[HSE06+D3] cubic BrNaO3 [P2_13, cubic]: high-frequency dielectric constant ε∞ = 2.57
[PBE+D3] double perovskite Ba2MgO6W: high-frequency dielectric constant ε∞ = 4.54
[PBE+D3] rock-salt FNa [Fm-3m, cubic]: high-frequency dielectric constant ε∞ = 1.87; vs expt.: electronic permittivity 1.74 (rocksalt, long-wavelength electronic)
[PBE+D3] tetragonal GeLi2O5Ti [P4/nmm, tetragonal]: high-frequency dielectric constant ε∞ = 3.75